DFT results

Crystal; Space group; Case; Method; Remark; Result; observed
rhombohedral Ca5Pd3Sb2; R-3m; -; r2SCAN+rVV10; -; magnetic moment per atom 0.00 Bohr magnetons per atom; -
orthorhombic Li7O2N; Immm; -; GGA-PBE; -; theoretical minimum direct energy gap 3.22 eV; -
Li4Co5O10; C2/m; -; r²SCAN; the magnetic order is undecided; magnetic moment per atom 0.05 Bohr magnetons per atom; -
tetragonal YPd6In; P4/mmm; -; GGA-PBE; -; bulk modulus B0 132 GPa; -
tetragonal SrZn2; P42/mmc; -; r²SCAN; -; formation energy from the elements -0.25 eV atom⁻¹; -
tetragonal Zr3Pt; I-42m; -; r²SCAN; -; average volume per atom 21.0 Å3/atom; -
NaCu2InI6; C2/m; -; r2SCAN+rVV10; -; "crystal density 5.23 g/cm^3; signed distance to the hull of all other phases (positive above) 28 meV/atom; atomisation energy per atom 2.65 eV atom⁻¹"; -
rhombohedral LiMnCr2O6; R3; -; r²SCAN; -; magnetic moment per atom 0.00 Bohr magnetons per atom; -
monoclinic lutetium oxychloride (LuOCl); C2/m; -; DD-r2SCANH with spin-orbit coupling; -; theoretical band-gap energy 7.88 eV; -
orthorhombic tetracobalt nitride (Co4N); Cmcm; -; GGA-PBE; -; magnetic moment per atom 1.09 Bohr magnetons per atom; -
monoclinic W2Mo2ReC5; C2; NM calculation; GGA-PBE; -; average volume per atom 10.4 Å3/atom; -
hexagonal zirconium vanadate (ZrV2O7); P63/mmc; -; r2SCAN+U; -; "crystal density 2.55 g/cm^3; signed distance to the hull of all other phases (positive above) -38 meV/atom"; ZrV2O7 (cubic, Pa-3): density 3.0223 g/cm³ (ceramic, 300 K, XRD Rietveld refinement)